DFT results

Calculations on a surface W atom (bonded to 10 W, and to O of the adsorbate; 0.3 Å above the adsorbate-free surface's top heavy atom) beside the adsorbed product of the step MoOCl4 → MoOCl3* + Cl* on clean (110) surface of tungsten (coverage 0.88 per nm²) with r2SCAN ΔSCF on r2SCAN+rVV10 geometries (remark: its lab check passed, but had no case like this; not fully relaxed in its magnetic state; the product may have lower forms) yield a BE(W 4f7/2) relative to the Fermi edge with single-line experimental calibration of 31.76 eV, a XPS chemical shift of W 4f7/2 from the substrate component of 0.37 eV, an initial-state contribution to the W 4f7/2 core-level shift relative to the substrate peak of 0.47 eV and a relaxation contribution to the W 4f7/2 chemical shift with respect to the substrate peak of -0.10 eV.